Simulation summary

HSE predicts that neutral Va_C (site 3 of 4) in Ta2TiC3 (P-3m1, no. 164) (48-atom cell) has an electronic DOS in a window of about ±0.4 eV centered on the Fermi energy of 0.254 states/eV per atom.
GGA-PBEsol predicts that Si_Ge (site 1 of 3) in Sr2Ir3CuGe4 (C222, no. 21) (1 in 12) has an electronic DOS in a window of about ±0.4 eV centered on the Fermi energy of 0.568 states/eV per atom.
r²SCAN+SOC gives Ca2RhPt3Si4 (P-4m2, no. 115) an electronic DOS in a window of about ±0.4 eV centered on the Fermi energy of 0.386 states/eV per atom.
r²SCAN gives Ag_Pd (site 3 of 3) in Pd8SbP2 (C2/m, no. 12) (6.25% Ag) an electronic DOS in a window of about ±0.4 eV centered on the Fermi energy of 0.360 states/eV per atom.